Relaxed structures from a DFT study of a Ge dangling bond (backed by two Ge and one O) near the interface of Al2O3 on Ge(001)

They can include metastable forms and reference structures, such as a clean host or a free molecule. Learned potentials proposed many of the starting structures, and made any amorphous part.

A reaction's end (Al52ClGe96H4O90, net moment 1 μB), relaxed in r2SCAN:
243
Lattice="11.3521 0 0 0 11.3521 0 0.9681 0.4424 29.8057" pbc="T T T"
O 8.518 8.751 0.082
Ge 5.014 10.577 0.416
Ge 2.058 1.959 0.52
Ge 4.394 4.234 0.482
Ge 7.473 1.428 0.683
Ge 10.59 4.885 0.727
Ge 1.072 6.545 0.811
Ge 7.457 7.448 0.831
Ge 9.874 9.712 0.875
Ge 3.352 0.323 1.89
Ge 5.971 2.939 1.915
Ge 0.292 3.039 1.912
Ge 3.074 5.744 1.955
Ge 5.825 8.804 1.971
Ge 8.845 5.858 2.1
Ge 0.236 8.475 2.073
Ge 8.769 0.07 2.185
Ge 1.75 10.129 3.217
Ge 4.462 7.262 3.33
Ge 10.277 1.562 3.384
Ge 7.333 4.415 3.366
Ge 4.632 1.601 3.499
Ge 1.754 4.311 3.462
Ge 7.329 10.007 3.536
Ge 10.183 7.235 3.622
Ge 0.356 0.142 4.773
Ge 8.793 2.981 4.779
Ge 5.928 5.86 4.777
Ge 3.077 8.69 4.76
Ge 5.977 0.135 4.908
Ge 3.156 2.95 4.903
Ge 0.311 5.751 4.87
Ge 8.765 8.654 4.97
Ge 1.694 7.251 6.237
Ge 4.511 10.059 6.241
Ge 10.247 10.113 6.249
Ge 1.725 1.527 6.284
Ge 7.411 1.569 6.271
Ge 4.553 4.434 6.252
Ge 10.207 4.367 6.251
Ge 7.337 7.206 6.301
Ge 8.833 0.16 7.689
Ge 0.267 2.956 7.665
Ge 5.97 2.997 7.664
Ge 3.124 5.839 7.663
Ge 8.798 5.79 7.672
Ge 0.269 8.652 7.665
Ge 5.927 8.658 7.677
Ge 3.132 11.461 7.691
Ge 4.553 1.555 9.091
Ge 10.23 1.566 9.121
Ge 1.686 4.403 9.073
Ge 7.402 4.379 9.094
Ge 4.529 7.244 9.095
Ge 10.201 7.227 9.103
Ge 1.694 10.058 9.08
Ge 7.378 10.072 9.084
Ge 5.997 0.162 10.524
Ge 3.07 2.942 10.487
Ge 8.798 2.968 10.53
Ge 5.984 5.827 10.459
Ge 11.636 5.816 10.532
Ge 3.089 8.643 10.492
Ge 8.778 8.646 10.524
Ge 11.662 11.491 10.495
Ge 4.53 4.401 11.793
Ge 10.24 4.351 11.948
Ge 4.504 10.079 11.86
Ge 10.214 10.117 11.884
Ge 1.675 1.53 11.991
Ge 7.418 1.565 11.994
Ge 7.357 7.202 11.954
Ge 1.679 7.28 11.965
Ge 3.159 5.797 13.245
Ge 5.892 3.036 13.262
Ge 8.821 5.762 13.348
Ge 5.877 8.667 13.279
Ge 11.61 8.765 13.358
Ge 3.124 11.434 13.371
Ge 8.935 11.53 13.403
Ge 11.544 2.872 13.453
Ge 1.804 4.309 14.636
Ge 7.358 10.085 14.582
Ge 4.64 1.48 14.698
Ge 7.397 4.281 14.743
Ge 4.473 7.225 14.728
Ge 10.213 7.281 14.713
Ge 1.636 10.168 14.906
Ge 10.107 1.641 15.143
Ge 11.823 5.895 15.905
Ge 6.412 0.452 15.969
Ge 6.234 6.055 15.966
Ge 8.564 8.583 16.014
Ge 3.116 2.787 16.085
Ge 2.826 8.417 16.136
Ge 7.866 2.431 16.359
Ge 0.556 0.454 16.554
O 7.4 7.29 16.643
O 1.607 7.097 16.822
O 1.761 1.928 17.073
H 5.87 11.48 17.347
O 6.367 3.108 17.38
Cl 9.14 5.12 17.358
O 3.647 9.208 17.426
O 9.107 9.498 17.373
O 3.585 3.553 17.628
H 9.977 4.175 17.662
O 5.781 5.842 17.708
O 8.683 2.218 18.052
O 11.703 11.033 18.085
O 6.502 9.177 18.229
Al 5.253 4.219 18.387
Al 1.838 3.168 18.544
Al 6.607 7.356 18.532
Al 1.05 6.789 18.591
Al 4.801 9.197 18.687
O 1.704 5.096 18.809
O 11.366 3.113 18.916
Al 7.044 2.386 18.985
Al 8.353 9.376 18.984
O 5.773 1.257 19.232
O 1.311 8.371 19.169
O 10.832 6.247 19.392
O 8.156 7.573 19.379
Al 11.709 9.803 19.374
Al 9.852 2.196 19.537
O 5.054 7.678 19.552
O 6.608 3.941 19.72
O 4.367 4.763 19.821
O 10.079 9.174 19.831
O 4.463 10.387 19.945
Al 11.215 4.594 20.062
O 7.722 10.655 20.063
O 2.463 3 20.208
Al 6.032 11.277 20.232
Al 2.716 4.918 20.336
Al 9.808 7.455 20.337
O 8.107 1.89 20.365
O 10.267 0.696 20.557
O 9.782 3.73 20.686
O 1.36 10.708 20.698
Al 5.629 4.422 21.127
O 2.958 6.577 21.07
Al 3.095 10.474 21.093
Al 4.532 7.499 21.25
O 1.081 4.954 21.308
Al 8.546 11.661 21.366
Al 8.419 3.117 21.62
Al 11.618 0.438 21.662
O 5.663 6.126 21.68
O 8.789 6.981 21.815
O 11.19 7.396 21.752
Al 2.716 2.388 21.866
Al 1.412 6.612 21.943
O 3.448 0.653 22.02
O 3.509 8.984 22.005
O 6.272 11.521 22.006
O 4.56 3.305 22.054
O 6.249 8.513 22.104
O 0.96 1.897 22.326
O 7.266 4.21 22.339
Al 7.081 6.979 22.275
O 8.828 1.667 22.587
O 8.504 10.333 22.69
Al 4.906 0.598 23.068
Al 10.041 7.105 23.066
Al 6.761 9.864 23.119
O 11.268 10.885 23.162
O 2.575 3.245 23.497
O 1.754 6.681 23.603
Al 4.296 3.46 23.807
Al 3.85 9.06 23.761
O 7.402 6.439 23.947
O 5.107 10.372 23.871
Al 9.758 10.247 23.988
Al 0.899 2.69 24.056
Al 7.115 4.583 24.1
O 10.392 5.782 24.233
O 9.997 8.452 24.192
O 4.831 1.83 24.315
Al 8.867 1.831 24.3
O 10.294 2.893 24.44
O 4.447 7.597 24.387
O 5.307 4.771 24.52
O 7.374 2.76 24.58
O 2.583 10.008 24.641
Al 1.045 10.908 24.566
Al 12.14 5.916 24.73
O 7.137 9.114 24.843
O 9.023 11.565 25.011
O 1.316 1.228 25.059
O 0.876 4.232 25.191
Al 9.938 4.401 25.401
Al 4.903 6.336 25.437
Al 7.647 7.461 25.375
O 11.212 10.065 25.592
O 8.158 4.714 25.677
Al 10.719 8.25 25.951
Al 5.171 1.47 26.059
O 12.02 6.973 26.147
O 6.574 11.728 26.19
Al 7.301 3.243 26.337
Al 6.42 9.969 26.279
O 9.046 7.63 26.42
Al 3.243 10.137 26.366
O 3.721 0.571 26.457
O 6.343 6.874 26.47
O 2.765 3.086 26.664
O 3.771 5.871 26.716
Al 8.389 11.674 26.749
Al 2.123 1.432 26.766
O 5.651 2.983 26.823
O 8.506 2.146 26.928
Al 0.914 3.831 26.967
O 2.758 8.499 26.967
O 4.878 9.593 26.964
O 10.452 4.052 27.058
O 1.693 10.962 27.232
Al 2.147 6.825 27.273
O 7.913 9.955 27.334
Al 11.262 10.569 27.445
O 11.935 2.159 27.497
Al 3.472 4.339 27.612
O 9.979 11.738 27.592
O 10.713 8.901 27.666
Al 10.139 2.272 27.776
O 1.781 5.08 27.873
Al 8.982 8.659 27.955
Al 6.397 6.816 28.279
Al 3.885 8.608 28.436
O 6.239 5.18 28.873
O 8.003 7.448 28.904
H 5.541 10.538 28.866
O 2.614 1.352 28.989
O 2.554 7.318 28.976
Al 2.136 11.031 29.001
O 5.254 7.784 29.072
H 10.972 5.057 29.161
O 11.771 10.791 29.311
O 9.612 2.602 29.442
O 3.957 3.767 29.367
O 3.299 9.912 29.462
O 7.316 0.75 29.66

A reaction's end (Al52ClGe96H4O90, net moment 1 μB), relaxed in r2SCAN:
243
Lattice="11.3521 0 0 0 11.3521 0 0.9681 0.4424 29.8057" pbc="T T T"
O 8.512 8.739 0.081
Ge 5.02 10.566 0.405
Ge 2.059 1.95 0.51
Ge 4.396 4.219 0.474
Ge 7.472 1.413 0.679
Ge 10.59 4.869 0.714
Ge 1.071 6.527 0.807
Ge 7.456 7.432 0.836
Ge 9.873 9.697 0.874
Ge 3.357 0.311 1.875
Ge 5.974 2.926 1.903
Ge 0.296 3.026 1.899
Ge 3.08 5.731 1.94
Ge 5.827 8.795 1.965
Ge 8.853 5.843 2.092
Ge 0.241 8.461 2.058
Ge 8.769 0.055 2.175
Ge 1.76 10.108 3.195
Ge 4.468 7.245 3.314
Ge 10.286 1.543 3.361
Ge 1.765 4.294 3.445
Ge 7.343 4.397 3.35
Ge 4.638 1.587 3.485
Ge 7.336 9.991 3.528
Ge 10.193 7.222 3.61
Ge 0.37 0.125 4.74
Ge 3.09 8.676 4.739
Ge 8.812 2.967 4.753
Ge 0.327 5.739 4.848
Ge 5.942 5.848 4.753
Ge 5.989 0.124 4.891
Ge 3.167 2.936 4.889
Ge 8.776 8.639 4.957
Ge 7.435 1.557 6.245
Ge 4.574 4.421 6.23
Ge 10.228 4.35 6.222
Ge 1.712 7.234 6.215
Ge 4.526 10.041 6.216
Ge 10.267 10.101 6.224
Ge 1.735 1.499 6.253
Ge 7.35 7.187 6.28
Ge 0.297 2.945 7.625
Ge 6.003 2.989 7.635
Ge 3.148 5.827 7.64
Ge 8.825 5.775 7.637
Ge 0.292 8.64 7.637
Ge 5.947 8.648 7.649
Ge 8.855 0.149 7.665
Ge 3.153 11.447 7.656
Ge 4.587 1.536 9.042
Ge 1.726 4.37 9.04
Ge 1.726 10.039 9.049
Ge 10.254 1.57 9.084
Ge 7.436 4.371 9.068
Ge 4.551 7.239 9.071
Ge 10.227 7.205 9.066
Ge 7.399 10.061 9.057
Ge 3.15 2.935 10.447
Ge 6.019 5.824 10.424
Ge 0.351 11.502 10.434
Ge 6.022 0.159 10.492
Ge 8.823 2.959 10.512
Ge 11.683 5.801 10.475
Ge 3.118 8.634 10.477
Ge 8.806 8.63 10.48
Ge 4.605 4.388 11.778
Ge 4.537 10.078 11.849
Ge 10.255 10.117 11.798
Ge 1.764 1.505 11.917
Ge 10.285 4.353 11.903
Ge 1.718 7.238 11.928
Ge 7.373 7.206 11.927
Ge 7.424 1.567 11.976
Ge 3.241 5.787 13.199
Ge 11.676 8.81 13.249
Ge 11.687 2.891 13.333
Ge 5.952 3.047 13.297
Ge 8.876 5.791 13.299
Ge 5.898 8.67 13.283
Ge 8.944 11.487 13.312
Ge 3.167 11.426 13.377
Ge 1.907 4.3 14.589
Ge 10.21 7.412 14.583
Ge 7.395 10.093 14.58
Ge 4.654 1.505 14.727
Ge 4.513 7.196 14.743
Ge 7.477 4.348 14.752
Ge 10.478 1.357 14.882
Ge 1.663 10.118 14.894
H 9.524 2.359 15.585
Ge 11.834 5.966 15.597
Ge 6.451 0.466 15.959
Ge 6.31 6.085 15.997
Ge 8.594 8.605 16.034
Ge 2.793 8.333 16.137
Ge 3.164 2.839 16.157
Ge 7.712 2.554 16.462
Ge 0.761 0.411 16.628
O 7.506 7.271 16.675
Cl 10.424 4.765 16.787
O 1.448 7.013 16.808
O 1.831 1.984 17.169
H 5.947 11.471 17.346
O 6.279 3.164 17.424
O 9.109 9.521 17.4
O 3.569 9.111 17.462
O 3.6 3.66 17.669
O 5.808 5.886 17.731
O 8.633 2.341 18.06
O 11.7 11.033 18.134
O 6.457 9.168 18.203
Al 5.212 4.301 18.44
Al 1.815 3.181 18.621
Al 0.943 6.749 18.587
Al 6.601 7.377 18.57
Al 4.761 9.175 18.695
O 1.649 5.09 18.846
Al 6.999 2.42 19.044
Al 8.358 9.387 19.008
O 11.406 3.026 19.082
O 5.752 1.262 19.233
O 1.251 8.327 19.155
O 10.74 6.224 19.403
O 8.134 7.6 19.414
Al 11.694 9.78 19.403
Al 9.837 2.224 19.57
O 5.052 7.687 19.596
O 6.567 3.974 19.755
O 4.344 4.835 19.875
O 10.058 9.178 19.862
O 4.43 10.393 19.933
Al 11.175 4.583 20.086
O 7.695 10.661 20.063
Al 6.005 11.277 20.232
O 2.502 3.04 20.255
O 8.082 1.902 20.377
Al 2.682 4.951 20.373
Al 9.775 7.453 20.366
O 10.228 0.7 20.586
O 9.728 3.755 20.713
O 1.343 10.695 20.72
O 2.926 6.606 21.108
Al 3.082 10.486 21.108
Al 5.603 4.446 21.178
O 1.041 4.978 21.331
Al 4.508 7.509 21.286
Al 8.515 11.666 21.385
Al 11.597 0.445 21.67
Al 8.387 3.125 21.65
O 5.633 6.143 21.739
O 8.761 6.98 21.841
O 11.155 7.412 21.764
Al 2.714 2.398 21.895
O 3.442 0.662 22.03
Al 1.376 6.634 21.963
O 3.505 9.004 22.021
O 6.258 11.532 22.003
O 4.559 3.302 22.09
O 6.238 8.528 22.127
O 0.953 1.899 22.337
Al 7.058 6.992 22.311
O 7.237 4.22 22.367
O 8.785 1.673 22.608
O 8.486 10.34 22.706
Al 4.902 0.611 23.077
Al 10.017 7.109 23.086
Al 6.752 9.871 23.143
O 11.252 10.894 23.174
O 2.563 3.253 23.518
O 1.715 6.712 23.623
Al 4.283 3.463 23.84
Al 3.844 9.076 23.776
O 5.102 10.388 23.884
O 7.388 6.444 23.976
Al 9.746 10.253 24.005
Al 0.884 2.692 24.068
Al 7.098 4.59 24.129
O 10.37 5.785 24.249
O 9.976 8.457 24.208
O 4.82 1.832 24.335
Al 8.845 1.835 24.321
O 4.436 7.606 24.39
O 10.276 2.895 24.451
O 5.293 4.778 24.544
O 7.355 2.768 24.606
O 2.573 10.017 24.65
Al 1.033 10.913 24.575
Al 12.117 5.921 24.745
O 7.127 9.121 24.861
O 9.006 11.569 25.028
O 1.304 1.232 25.07
O 0.86 4.236 25.198
Al 9.922 4.402 25.416
Al 4.893 6.35 25.447
Al 7.639 7.47 25.397
O 11.198 10.069 25.598
O 8.144 4.719 25.703
Al 10.709 8.253 25.964
Al 5.16 1.47 26.078
O 12.003 6.971 26.165
O 6.564 11.732 26.214
Al 6.412 9.973 26.3
Al 7.287 3.249 26.365
O 9.039 7.632 26.437
Al 3.231 10.137 26.376
O 3.712 0.568 26.469
O 6.33 6.886 26.483
O 2.759 3.087 26.657
O 3.761 5.874 26.719
Al 2.117 1.433 26.779
O 5.632 2.986 26.843
Al 8.377 11.678 26.771
O 8.494 2.151 26.947
Al 0.908 3.832 26.973
O 2.749 8.497 26.967
O 4.867 9.59 26.971
O 10.445 4.053 27.069
O 1.682 10.959 27.233
Al 2.139 6.822 27.278
O 7.905 9.955 27.351
O 11.93 2.162 27.506
Al 11.253 10.573 27.451
Al 3.474 4.334 27.608
O 9.972 11.744 27.602
O 10.707 8.906 27.674
Al 10.134 2.275 27.785
O 1.78 5.075 27.877
Al 8.977 8.661 27.972
Al 6.39 6.815 28.288
Al 3.878 8.603 28.439
O 6.235 5.173 28.864
O 7.996 7.44 28.91
H 5.54 10.525 28.859
O 2.612 1.347 28.975
O 2.549 7.316 28.975
Al 2.129 11.027 29.002
O 5.245 7.781 29.082
H 10.965 5.044 29.151
O 11.765 10.794 29.314
O 3.957 3.756 29.359
O 9.614 2.603 29.451
O 3.293 9.909 29.462
O 7.322 0.739 29.641

A reaction's end (Al52ClGe96H4O90, net moment 1 μB), relaxed in r2SCAN:
243
Lattice="11.3521 0 0 0 11.3521 0 0.9681 0.4424 29.8057" pbc="T T T"
O 8.504 8.747 0.069
Ge 4.966 10.613 0.377
Ge 2.019 1.965 0.509
Ge 4.366 4.248 0.494
Ge 7.436 1.449 0.66
Ge 10.536 4.916 0.702
Ge 1.032 6.559 0.814
Ge 7.418 7.462 0.829
Ge 9.851 9.721 0.875
Ge 3.302 0.341 1.881
Ge 5.93 2.952 1.912
Ge 0.224 3.054 1.875
Ge 5.759 8.826 1.927
Ge 3.02 5.75 1.963
Ge 8.79 5.873 2.092
Ge 0.184 8.483 2.086
Ge 8.715 0.083 2.161
Ge 1.68 10.161 3.207
Ge 4.391 7.299 3.309
Ge 10.199 1.593 3.363
Ge 1.669 4.323 3.447
Ge 7.26 4.449 3.356
Ge 4.56 1.632 3.487
Ge 7.247 10.033 3.504
Ge 10.106 7.255 3.618
Ge 2.995 8.719 4.742
Ge 0.269 0.173 4.755
Ge 8.701 3.008 4.759
Ge 5.843 5.894 4.761
Ge 5.892 0.158 4.883
Ge 3.067 2.97 4.89
Ge 0.22 5.767 4.859
Ge 8.672 8.682 4.949
Ge 7.304 1.604 6.246
Ge 10.091 4.401 6.233
Ge 4.452 4.47 6.231
Ge 1.594 7.285 6.209
Ge 4.41 10.101 6.22
Ge 10.143 10.149 6.227
Ge 1.621 1.561 6.271
Ge 7.233 7.249 6.287
Ge 5.853 3.025 7.645
Ge 11.493 2.99 7.637
Ge 3.01 5.873 7.634
Ge 11.511 8.682 7.64
Ge 3.016 0.137 7.676
Ge 8.716 0.198 7.659
Ge 8.678 5.826 7.661
Ge 5.812 8.703 7.656
Ge 1.541 4.454 9.03
Ge 4.414 1.597 9.078
Ge 10.094 1.608 9.093
Ge 7.265 4.419 9.077
Ge 4.395 7.295 9.06
Ge 10.079 7.269 9.085
Ge 1.565 10.094 9.065
Ge 7.252 10.13 9.059
Ge 2.885 2.979 10.443
Ge 5.819 5.865 10.423
Ge 5.858 0.207 10.51
Ge 11.508 0.176 10.465
Ge 8.673 3.019 10.508
Ge 11.511 5.861 10.52
Ge 2.95 8.674 10.476
Ge 8.644 8.698 10.488
Ge 4.282 4.488 11.728
Ge 4.366 10.106 11.837
Ge 10.12 4.389 11.94
Ge 7.214 7.246 11.883
Ge 10.062 10.169 11.871
Ge 1.486 1.577 11.967
Ge 7.258 1.651 11.965
Ge 1.53 7.337 11.973
Ge 5.664 3.142 13.146
Ge 5.744 8.671 13.239
Ge 2.947 5.818 13.285
Ge 8.698 5.853 13.274
Ge 2.957 11.493 13.296
Ge 8.745 0.223 13.376
Ge 11.448 8.827 13.358
Ge 11.377 2.906 13.499
Ge 7.121 10.186 14.529
Ge 4.493 1.52 14.592
Ge 7.185 4.426 14.585
Ge 1.563 4.387 14.743
Ge 4.342 7.245 14.705
Ge 10.046 7.346 14.713
Ge 1.525 10.23 14.87
Ge 9.89 1.633 15.184
Ge 7.398 2.348 15.888
Ge 3.038 2.851 16.048
Ge 6.15 6.174 16.005
Ge 8.41 8.733 15.95
Ge 5.977 0.291 16.102
Ge 11.494 5.92 16.054
Ge 2.721 8.457 16.077
Ge 11.867 0.479 16.612
O 7.14 7.578 16.7
Cl 9.447 4.795 16.799
O 1.577 7.173 16.8
O 1.76 1.953 17.115
O 3.658 9.243 17.31
O 9.05 9.613 17.303
O 6.603 3.064 17.418
H 9.395 2.892 17.64
O 3.72 3.469 17.614
O 5.882 5.827 17.752
O 11.846 10.951 18.111
H 5.62 0.905 18.284
O 9.077 2.229 18.283
Al 5.359 4.207 18.39
Al 1.15 6.741 18.545
Al 1.954 3.144 18.603
Al 6.637 7.511 18.569
O 6.398 9.452 18.575
Al 4.627 9.186 18.692
O 1.845 5.072 18.808
Al 7.339 2.388 18.965
Al 8.697 9.391 18.998
O 6.153 1.015 19.094
O 11.561 3.045 19.133
O 8.243 7.65 19.334
O 1.532 8.27 19.254
O 10.908 6.185 19.374
Al 11.944 9.725 19.393
O 5.026 7.671 19.516
O 6.66 3.827 19.715
Al 10.1 2.173 19.784
O 4.477 4.749 19.823
O 10.316 9.069 19.759
O 4.426 10.448 19.895
Al 6.279 10.806 20.008
Al 11.305 4.573 20.112
O 8.055 10.608 20.077
O 2.636 2.983 20.247
Al 9.936 7.39 20.33
O 8.183 1.867 20.449
Al 2.83 4.907 20.353
O 10.366 0.657 20.704
O 1.462 10.666 20.748
O 9.902 3.711 20.84
Al 5.726 4.389 21.13
O 3.088 6.529 21.148
Al 3.191 10.484 21.142
O 1.195 4.944 21.32
Al 4.623 7.479 21.262
Al 8.572 11.649 21.454
O 5.781 6.11 21.628
Al 11.736 0.382 21.739
Al 8.501 3.081 21.713
O 11.279 7.358 21.749
O 8.888 6.952 21.785
O 6.39 11.382 21.827
Al 2.82 2.37 21.902
O 3.555 0.652 22.038
Al 1.517 6.597 21.959
O 6.355 8.481 22.047
O 3.623 8.979 22.013
O 4.681 3.269 22.071
O 7.338 4.211 22.34
Al 7.186 6.943 22.252
O 1.07 1.865 22.365
O 8.856 1.629 22.678
O 8.586 10.292 22.745
Al 5.085 0.58 22.962
Al 10.127 7.082 23.066
Al 6.859 9.799 23.117
O 11.372 10.84 23.22
O 2.688 3.22 23.532
O 1.811 6.692 23.628
Al 4.413 3.413 23.822
Al 3.949 9.068 23.771
O 5.231 10.368 23.819
O 7.495 6.425 23.931
Al 9.85 10.216 24.032
Al 1 2.671 24.091
Al 7.186 4.583 24.106
O 10.461 5.755 24.231
O 10.081 8.418 24.206
O 4.967 1.769 24.274
Al 8.941 1.814 24.391
O 4.538 7.588 24.369
O 10.37 2.878 24.463
O 5.381 4.762 24.525
O 7.443 2.775 24.576
Al 1.132 10.889 24.627
Al 0.854 5.9 24.741
O 2.679 10.002 24.657
O 7.199 9.061 24.846
O 9.109 11.525 25.047
O 1.387 1.215 25.105
O 0.957 4.218 25.201
Al 9.998 4.391 25.406
Al 4.946 6.323 25.438
Al 7.712 7.416 25.387
O 11.277 10.037 25.626
O 8.218 4.721 25.691
Al 5.249 1.423 26.036
Al 10.776 8.223 25.975
O 12.069 6.953 26.159
O 6.651 11.689 26.185
Al 7.359 3.237 26.332
Al 6.489 9.93 26.277
O 9.106 7.599 26.434
Al 3.312 10.128 26.387
O 3.785 0.562 26.47
O 6.389 6.844 26.468
O 2.808 3.081 26.701
O 3.803 5.867 26.713
Al 2.19 1.421 26.83
O 8.594 2.123 26.846
O 5.719 2.937 26.804
Al 8.448 11.635 26.766
O 4.94 9.569 26.95
Al 0.963 3.819 26.981
O 2.81 8.489 26.976
O 10.506 4.05 27.062
O 1.745 10.94 27.25
Al 2.182 6.82 27.285
O 7.969 9.919 27.34
O 11.974 2.151 27.524
Al 11.306 10.548 27.473
Al 3.496 4.35 27.635
O 10.02 11.719 27.635
O 10.762 8.874 27.691
Al 10.181 2.264 27.78
O 1.812 5.081 27.888
Al 9.028 8.625 27.975
Al 6.416 6.796 28.276
Al 3.908 8.585 28.46
H 5.513 10.6 28.811
O 6.198 5.164 28.862
O 8.019 7.418 28.901
O 2.648 1.332 28.965
O 2.562 7.321 28.988
Al 2.168 11.008 29.023
H 10.932 5.114 29.124
O 5.285 7.774 29.077
O 11.803 10.777 29.33
O 9.565 2.627 29.407
O 3.948 3.763 29.378
O 3.339 9.896 29.48
O 7.278 0.784 29.626
